InN (0001)A [P6$_{3}$mc]/Sb$_{2}$Te$_{3}$ (0001) [R$\bar{3}$m] junction by r2SCAN+rVV10 with HSE06 band edges → valence offset (film less substrate) -1.36 eV, conduction offset (film less substrate) -0.891 eV
GeS (100) [Pnma]/Ga$_{2}$O$_{3}$ (0001) [R$\bar{3}$c] stack by r2SCAN+rVV10 → work of separation 0.709 J/m², shortest distance across 1.95 Å, interface dipole -0.209 eV
GaAs0.0625P0.8125Sb0.125/In0.5Al0.5P on GaAs(001) by HSE06 + SOC → electron barrier from the first layer into the second -0.0320 eV, hole barrier from the first layer into the second 0.694 eV, calculated first layer's gap 1.54 eV, calculated second layer's gap 2.20 eV
Ca1 Cu4 Pd1 in P$\bar{6}$m2 by r2SCAN meta-GGA → density 7.24 g/cm³, energy above competing phases 0 meV/atom, cohesive energy 3.87 eV/atom, states at Fermi level 0.30 per eV per atom
KTaO3/Ba0.5Pb0.5Sn0.25Ti0.75O3 on Ba0.5Pb0.5Zr0.5Ti0.5O3(001) by a dielectric-dependent hybrid + SOC (remark: this method failed a lab check: barrier for electrons) → electron barrier from the first layer into the second -0.375 eV
LaAsTe (001) [Pnma]/SiC (110) [F$\bar{4}$3m] stack, fit 2 by r2SCAN+rVV10 → work of separation 1.27 J/m², shortest distance across 2.54 Å, interface dipole -0.933 eV
F-43m InAs(110) on Pmn21 Cu2MgSiS4(010) by r2SCAN+rVV10 → work of separation 0.604 J/m², shortest distance across 2.40 Å, interface dipole -0.0725 eV
InI (010) [Cmcm]/SiO$_{2}$ (01$\bar{1}$1) [P3$_{2}$21] stack by r2SCAN+rVV10 → shortest distance across 2.12 Å
F-43m AlAs(110) on F-43m BP(110) by r2SCAN+rVV10 with HSE06 band edges → valence offset (film less substrate) -0.575 eV, conduction offset (film less substrate) -0.545 eV
W (110)/Mo$_{2}$N (101) interface by r2SCAN+rVV10 → work of separation 4.76 J/m², work of adhesion (at most twice the metal's surface energy) 4.76 J/m², contact angle 77.5 degrees, spacing 1.39 Å
Im-3m Fe(110) on Pnma MoO3(100) by r2SCAN+rVV10 with HSE06 band edges (remark: this method failed a lab check: a barrier's change between two metals on one substrate) → electron barrier 0.164 eV, hole barrier 3.04 eV
vertical MoSi$_{2}$N$_{4}$/BiITe heterostructure of monolayers by r2SCAN+rVV10 → binding energy 14.6 meV/Å², spacing 3.54 Å, interface dipole -0.125 eV
Hf on InGaP2(001) by r2SCAN meta-GGA → interface energy -1.57 J/m²
vertical PtSe$_{2}$/CdPSe$_{3}$ heterostructure of monolayers by HSE06 with r2SCAN's spin-orbit shift → calculated lower sheet's gap 2.37 eV, calculated upper sheet's gap 1.74 eV
P-3m1 PtSe2(0001) on R-3m SrNiF6(11-20) by r2SCAN+rVV10 → shortest distance across 2.67 Å, interface dipole -2.58 eV
Rh2ZnSi in Fm-3m by r2SCAN meta-GGA → density 9.71 g/cm³, energy above competing phases 38 meV/atom, cohesive energy 4.95 eV/atom, states at Fermi level 0.32 per eV per atom